DFT results

With HSE06@PBE, we obtain for the Li<sub>2</sub>HCl (11-20) surface (R-3m) (t<sub>film</sub> = 11.6 Å) an electron affinity (EA) of 1.50 eV.

Calculations on the point defect v<sub>N</sub> (q = 0) (3-fold site) in InAl<sub>2</sub>N<sub>3</sub> (Cmc2<sub>1</sub>) (48-site supercell) with hybrid DFT (HSE06) yield a calculated maximum bandgap in the neighbourhood of the Fermi energy of 2.998 eV and a calculated E<sub>LUMO</sub> − E<sub>HOMO</sub> of 0.000 eV.